When Ba3MgTe4 [No. 221] is calculated with DFT-PBEsol (remark: doubtful: the cell and its end members may not have kept one structure), the energy of mixing from BaTe and MgTe in the Fm-3m structure is 145.2 meV/atom.